When a neutral Nb vacancy (site 4 of 4) in TaNb2P3 [Cm] (48-atom cell, from the pure elements) is calculated with HSE06 (remark: doubtful: it includes the strain energy of another functional's geometry), the formation energy E$_{f}$ is 5.3 eV.